DFT results

| Crystal | Symmetry | System | Method | Remark | Vacuum work function [eV] | lab value |
|---|---|---|---|---|---|---|
| C11b Cr2Al | I4/mmm | (100) surface, 7.3 Å film | GGA-PBEsol | doubtful | 3.97 | - |
| rutile VO2 | P42/mnm | (001) surface, 5.7 Å film | GGA-PBE | - | 4.86 | VO2 (P21/c): work function 4.81 eV |